HSE06 predicts that the (B<sub>Si</sub>–P<sub>Si</sub>) defect complex in α-quartz SiO<sub>2</sub> (#154) (charge +1, spin 1/2, about C1 symmetry, nucleus: O with 1 B at 1.47 Å and 1 Si at 1.67 Å, with the most spin) has a p-projected spin magnetization within the atom's PAW sphere of 0.406 electrons.
HSE06 gives the N<sub>i</sub> defect in alpha-Al<sub>2</sub>O<sub>3</sub> (#167) (charge +2, spin 1/2, about C1 symmetry, nucleus: O with 1 N at 1.37 Å and 3 Al at 1.97 to 2.15 Å, 1.37 Å from the atom with the most spin) (remark: a lower, rearranged state exists) a p-projected spin magnetization within the atom's PAW sphere of 0.050 electrons.
HSE06 predicts that O on N's site next to a vacancy of N in beta-Si3N4 (P63/m) (charge -1, spin 1/2, on the N site with 3 Si at a mean 1.73 Å and the N site with 3 Si at a mean 1.74 Å, about Cs symmetry, nucleus: N with 3 Si at 1.72 to 1.90 Å, 1.9 Å from the atom with the most spin, mean of 2 alike) has a p-projected spin magnetization within the atom's PAW sphere of 0.018 electrons.
HSE06 gives the Cu<sub>Hf</sub> defect in baddeleyite-type HfO<sub>2</sub> (charge 0, spin 1/2, about C1 symmetry, nucleus: O with 3 Hf at 2.06 to 2.16 Å and 1 O at 2.35 Å, 2.35 Å from the atom with the most spin) (remark: a lower, rearranged state exists) a p-projected spin magnetization within the atom's PAW sphere of 0.159 electrons.
HSE06 gives Pt on Zn's site in wurtzite ZnO (P63mc) (charge +1, spin 1/2, about Cs symmetry, nucleus: O with 4 Zn at 1.98 to 1.99 Å, 3.4 Å from the atom with the most spin) a p-projected spin magnetization within the atom's PAW sphere of 0.011 electrons.
HSE06 gives the Cu<sub>Ge</sub> defect in argutite (GeO<sub>2</sub>) (charge -1, spin 1, about D2h symmetry, nucleus: O with 2 Ge at 1.84 to 1.86 Å and 1 Cu at 1.94 Å, 1.94 Å from the atom with the most spin, mean of 4 alike) a p-projected spin magnetization within the atom's PAW sphere of 0.117 electrons.
HSE06 gives the Al<sub>Hf</sub> defect in HfZrO<sub>4</sub> (#7) (polar orthorhombic phase, Hf and Zr in alternate (001) planes, charge 0, spin 1/2, about C1 symmetry, nucleus: O with 2 Hf at 2.01 to 2.23 Å and 1 Zr at 2.17 Å, 2.67 Å from the atom with the most spin) (remark: a lower, rearranged state exists) a p-projected spin magnetization within the atom's PAW sphere of 0.049 electrons.
HSE06 gives Si on In's site next to interstitial O in bixbyite In2O3 (Ia-3) (charge 0, spin 1/2, on the In site with 6 O at a mean 2.19 Å, about C1 symmetry, nucleus: O with 3 In at 2.07 to 2.25 Å and 1 O at 2.09 Å, part of the defect and with the most spin) (remark: this charge is never the stable one) a p-projected spin magnetization within the atom's PAW sphere of 0.587 electrons.